Formula & Symmetry & System & expt. & Functional & Result \\
\hline
Zn3HfS5 & P-6m2 & - & - & r²SCAN+rVV10 & crystal density 4.66 g/cm^3; formation energy with respect to competing phases 282 meV/atom; cohesive energy (E$_{coh}$) 3.98 eV per atom \\
Li$_{2}$CdGe & P6$_{3}$/mmc, hexagonal & - & - & r²SCAN+D4 & volume 18 Å³/atom \\
MnFeAs & P-62m, hexagonal & - & MnFeAs (P4/nmm): ordered moment = 3.6 μB (for Mn, neutron diffraction) & r²SCAN & maximum local magnetic moment 3.74 μ_B; magnetic polarization J 0.00 T; abs((N_↑ − N_↓)/(N_↑ + N_↓)) at E$_{F}$ 0.00 %; energy by which FM order is favored over the best competing order -5 meV per magnetic atom \\
LiTi$_{2}$WN$_{5}$ & Cmc2$_{1}$, orthorhombic & spin-paired calculation & - & r²SCAN & formation enthalpy -1.2 eV per atom \\